DFT results

* Zn2Ag9Sr (0 0 1) surface (No. 141): r2SCAN γ_surf 0.92 J/m2
* cubic ZrBaO3 (4 1 1) surface (No. 221): r2SCAN γ_surf 1.29 J/m2
* NiPrSi2 (1 0 0) surface (No. 63), no spin: PBEsol γ_surf 1.66 J/m2
* Ti4NbC4 (I4/m), (310) surface: r2SCAN γ_surf 2.07 J/m2
* Ir7Cr3 (1 1 -1) surface (No. 12): r2SCAN γ_surf 3.00 J/m2
* SnGe2Si (1 0 0) surface (No. 122): r2SCAN γ_surf 1.00 J/m2
* Ga2GeSe (1 0 2) surface (No. 122): r2SCAN+rVV10 γ_surf 0.81 J/m2
* FeGeSi30 (0 0 1) surface (No. 1), no spin: r2SCAN γ_surf 1.45 J/m2
* Ca2ScO3 (Immm), (001) surface: r2SCAN+rVV10 γ_surf 0.99 J/m2
* ZrSc3O6 (2 0 -1) surface (No. 11): r2SCAN+rVV10 γ_surf 1.65 J/m2
* BaCaSn2 (Pmmn), (001) surface: r2SCAN γ_surf 0.28 J/m2
* W3Al (Pm-3n), (110) surface: r2SCAN γ_surf 3.22 J/m2
* WV4Ti (0 1 1) surface (No. 12): r2SCAN γ_surf 2.55 J/m2
* TcFe8 (Fmmm), (115) surface: r2SCAN γ_surf 2.58 J/m2
* In3AsSe3 (1 0 -1) surface (No. 8): r2SCAN+rVV10 γ_surf 0.60 J/m2
* brannerite-type V2MgO6 (1 1 1) surface (No. 12): r2SCAN+rVV10 γ_surf 0.95 J/m2
* GdFeO3-type VYO3 (1 0 0) surface: r2SCAN+rVV10 γ_surf 1.74 J/m2
* triclinic NbBiO4 (0 1 2) surface: r2SCAN γ_surf 0.65 J/m2
* Sr3LaC2N4F5 (1 0 0) surface (No. 1): r2SCAN+rVV10 γ_surf 0.53 J/m2
* SnCd15Mg8S24 (-1 1 1) surface (No. 1): r2SCAN γ_surf 0.43 J/m2
* 6H-perovskite ZnBa3Sb2O9 (11-20) surface: r2SCAN γ_surf 0.96 J/m2
* MoGd2O6 (1 1 0) surface (No. 15): r2SCAN+rVV10 γ_surf 1.14 J/m2
* PbCdCa (30-31) surface (No. 189): r2SCAN γ_surf 0.70 J/m2
* MgSr3Ge2O8 (0 0 1) surface (No. 15): r2SCAN γ_surf 1.07 J/m2
* Ag5RhY6 (0 1 0) surface (No. 65): r2SCAN γ_surf 1.05 J/m2
* CsCl-type CaHg (Pm-3m), (211) surface: r2SCAN+rVV10 γ_surf 0.90 J/m2
* MoDy2O6 (2 2 1) surface (No. 15): r2SCAN γ_surf 0.96 J/m2
* Zn16Se15Br (0 2 1) surface (No. 8): r2SCAN γ_surf 0.30 J/m2
* SnAuCsS3 (2 1 0) surface (No. 124): r2SCAN+rVV10 (remark: perhaps lowered by a distortion) γ_surf 0.34 J/m2
* BiSn16Cd8Be8P31 (0 1 1) surface (No. 1): r2SCAN γ_surf 0.75 J/m2
* InRh2La2 (1 1 -1) surface (No. 15): r2SCAN γ_surf 0.98 J/m2
* SnRh2Ba2 (1 0 0) surface (No. 15): r2SCAN γ_surf 0.66 J/m2